crystal	symmetry	system	functional	remark	result
C on Si's site with added H near the interface of SiO2 on the polar faces of 4H-SiC	-	5.8 Å into the 4H-SiC from interface 1, the Si face, (0001), of 4H-SiC against SiO2	HSE06 hybrid DFT	one site in one model; the passivant doesn't stay bonded at the defect; this method missed its lab check	transition level above valence band of 4H-SiC (+1/0) 1.50 eV; transition level above valence band of 4H-SiC (0/-1) 2.75 eV
bare molybdenum(110)	-	reaction Ru(EtCp)2 → C14H17Ru* + H* (by C-H scission; Ru(EtCp)2 = bis(ethylcyclopentadienyl)ruthenium), 1.12 nm² cell	r2SCAN+rVV10	crowded by its periodic images	C-H distance at the transition state (a bond that the reaction breaks) 1.41 Å; lower bound on the transition state's imaginary frequency 655 cm-1; zero-point correction to the transition-state energy (relative to the separated reactants) -0.38 eV
amorphous In-Ga-Zn oxide (In:Ga:Zn = 5:1:6)	-	O atom (bonded to 2 In and 2 Zn at 2.02 to 2.36 Å), defect-free, quenched sample 4	r2SCAN meta-GGA	such values missed their lab check; a learned potential made the glass; the sign means little, as η is near 1	quadrupole coupling C_Q of ¹⁷O -2.47 MHz; field-gradient asymmetry η 0.99
H interstitial in low-density amorphous InGaZnO₄ (5.24 g/cm³)	-	168-atom sample no. 6, Fermi level at the conduction band minimum, against ½H2	r2SCAN meta-GGA	a learned potential made the glass; not checked against measurements; includes a lasting rearrangement of the glass	formation energy at the most stable site (charge -1, as a hydroxyl beside two trapped electrons) 0.05 eV
amorphous SiO2 with 4.1 OH per nm²	-	band of the rock of CH3 bonded to N (mixed with the antisymmetric Si-O stretch of O bonded to two Si; the 3rd highest in wavenumber of 6 such; 6 modes per cell) at the reacting site after the step O-H* + SiMe2(NMe2)2 → O-SiMe(NMe2)2* + CH4, 1.5 nm² cell	rev-vdW-DF2	not checked against measurements; one small patch, and a learned potential made the glass; the product may have lower forms	infrared intensity (per cell, field normal to the surface) 46 km/mol
fragmentation COOH(a) → CO(a) + OH(a) on (101̄1)-oriented ε-TaN with nitrogen termination	-	-	RPBE//rev-vdW-DF2	not checked against measurements	reaction energy (each species adsorbed separately) -0.76 eV
Cl elimination from cyclo[CH(SiCl₃)CHCHCHCH]* to give cyclo[CH(SiCl₂)CHCHCHCH]* + Cl* on the Si-terminated (011) face of IrSi (b < a < c)	-	-	RPBE//rev-vdW-DF2	not checked against measurements	reaction energy (each species adsorbed separately) -0.96 eV
gaseous MoOBr2	-	-	ωB97M-V//ωB97X-D3(BJ)	-	ground-state spin multiplicity 3
the gas-phase reaction SiF3(NEtMe) → SiF3(NHMe) + C2H4	-	-	r2SCAN-D4//PBE0-D3(BJ)	not checked against measurements	reaction enthalpy at 298 K 81.9 kJ/mol
non-crystalline In–Ga–Zn oxide with [In]:[Ga]:[Zn] = 10:1:1	-	O atom (neighbours In at 2.17 Å (which has 4 O), In at 2.18 Å (6 O), In at 2.21 Å (6 O), In at 2.39 Å (6 O); 3.0 Å from the defect) at an O vacancy (charge +1; the missing O was bonded to 3 In; nearest metals In at 2.0 Å, In at 2.2 Å, In at 2.3 Å, In at 3.1 Å and In at 3.6 Å)	HSE06 on r2SCAN geometries	a learned potential made the glass; it may ionize in a larger cell; this form is never the stable one in HSE06	net s spin on the atom (in its PAW sphere) 0.006 electrons; net p spin on the atom (in its PAW sphere) 0.038 electrons
Cu2O(100) with 5.6 bridging OH per nm² (a model of copper's native oxide)	-	reaction RuCpEt(CO)2 → Ru(C5H5)Et(CO)* + CO (RuCpEt(CO)2 = dicarbonyl(cyclopentadienyl)(ethyl)ruthenium), 1.43 nm² cell	HSE06-D3(BJ)//r2SCAN+rVV10	r2SCAN+rVV10 missed its lab check on barriers; a lower path may exist	activation barrier (from the adsorbed state) 1.85 eV; transition-state energy (relative to the separated reactants) 0.93 eV
Mn_6 on clean monoclinic HfO₂(1̄11)	-	lowest form found, unreacted with the surface	r2SCAN+rVV10	this method missed its lab check; the flat form isn't level	binding energy per atom against free atoms (positive if bound) 2.26 eV; energy to split into adsorbed clusters of 4 and 2 atoms 1.55 eV; energy to split into adsorbed clusters of 3 and 3 atoms 1.93 eV
Cp-covered NiSi₂(111) surface terminated by Si	-	1.54 nm² cell	RPBE//rev-vdW-DF2	not checked against measurements; a forced packing, past saturation	mean formation energy per adsorbate (5.9 per nm², against CH4(g) and H2(g)) 8.01 eV
gaseous InMeEt⁺	-	singlet, cation of: ethyl(methyl)indium	ωB97X-D3(BJ)	-	zero-point energy 2.764 eV
β-Si₃N₄(0001) with NH₂ and NH coverages of 6.0 and 6.0 nm⁻²	-	etch step (*N)2(*NH)TiF + H2O(g) → (*N)2TiF(OH)···*NH2 (H2O adding across the Ti-N back bond (to *NH); Ti in place of the reacting Si atom), 1.50 nm² cell	transition-state theory on HSE06-D3(BJ)//r2SCAN+rVV10	r2SCAN+rVV10 missed its lab check on barriers	log10 of the rate of crossing the barrier in s⁻¹ (from the gas at 1 Torr, per free site, 25 °C) -2.4; log10 of the rate of crossing the barrier in s⁻¹ (from the gas at 1 Torr, per free site, 250 °C) -0.7; log10 of the rate of crossing the barrier in s⁻¹ (from the gas at 1 Torr, per free site, 600 °C) 0.3; log10 of the rate constant of crossing the barrier in s⁻¹ (from the adsorbed state, 25 °C) 0.0; log10 of the rate constant of crossing the barrier in s⁻¹ (from the adsorbed state, 250 °C) 4.8; log10 of the rate constant of crossing the barrier in s⁻¹ (from the adsorbed state, 600 °C) 7.4
V_O in an W(110)/a-HfO₂/W(110) stack with 6.2 extra O atoms per nm²	-	5.6 Å from the electrode's outer plane at interface 2, in the amorphous HfO2, at a site bonded to 4 Hf, 8.8×10¹³ per cm²	HSE06 hybrid DFT	one site in one model; only metastable here; not checked against measurements	formation energy at the electrode's Fermi level (against O2 molecules) 5.87 eV; scavenging energy to move this site's O into the electrode (negative if favourable) (between the electrode's inner atoms) 6.45 eV; energy to move this site's O to the nearer interface (negative if favourable) 1.88 eV
organosilicate glass (SiCOH) with CH2 as a quarter of its bridges (modelled as Si32C16O48H32)	-	one Ne atom, at one cell's lowest site, centred 2.75 Å from the nearest atom of the undisturbed glass, closest contact Ne to H 2.76 Å	r2SCAN on r2SCAN+rVV10 geometries	not checked against measurements; the glass is a bond-switching model	solution energy (from the free gas, negative if bound) -0.06 eV
the reaction SiF2I* → SiF2* + I* on Si-terminated Mo3Si(110)	-	-	optB88-vdW//rev-vdW-DF2	the same calculation in rev-vdW-DF2 missed its lab check	activation barrier from the adsorbed reactant 0.25 eV
non-crystalline In–Ga–Zn oxide with [In]:[Ga]:[Zn] = 2:1:2	-	O atom (bonded to 2 In and 2 Zn at 2.00 to 2.23 Å), defect-free, quenched sample 4	r2SCAN meta-GGA	such values missed their lab check; a learned potential made the glass	quadrupole coupling C_Q of ¹⁷O 4.45 MHz; field-gradient asymmetry η 0.29
initially bare wurtzite ZnO(10-10), after adsorbing 1.5 HBr per nm²	-	removal of one surface atom as ZnBr2(g), 1.34 nm² cell	r2SCAN+rVV10	not checked against measurements; an upper bound	removal energy (at the easiest site found, with any ligands taken from the surface) 4.56 eV
rutile SnO₂	-	tungsten incorporated on the tin sublattice (WSn), charge +2, no free-carrier scattering, 1e20 defects/cm³, averaged over directions	r2SCAN + T-matrix and Boltzmann transport	this method missed its lab check on dopants that give free carriers; the change in the bonds probably reaches beyond the atoms calculated	lattice thermal conductivity at 300 K (with only the defect's mass change) 42.0 W/(m K)
ordered Hf₀.₅Zr₀.₅O₂	Pc	strontium incorporated on the hafnium sublattice paired with carbon incorporated on the oxygen sublattice (SrHf–CO), polar orthorhombic phase, Hf and Zr in alternate (001) planes, charge +4, at a 3-fold site of O, C1 symmetry	HSE06 at r2SCAN's lattice	the structure changed as it relaxed	mean distance from C to 3 O neighbours (for the defect's C) 1.273 Å
adsorbate-free Ir(111)	-	etch step O2(g) → O (on 1 Ir) + O (on 3 Ir) (O2 breaking its O-O bond), 1.02 nm² cell	r2SCAN+rVV10	not checked against measurements	activation barrier (from the adsorbed state) 0.14 eV; transition-state energy (relative to the separated reactants) -1.22 eV; reverse barrier 1.34 eV
ZrO₂	Pca2₁	potassium interstitial defect (Kᵢ)	DD-RSH-CAM	a lower state may be missing; the carriers may be the host's own; a further charge may be stable; this method missed its lab check	highest stable charge 1 e; lowest stable charge 0.00 e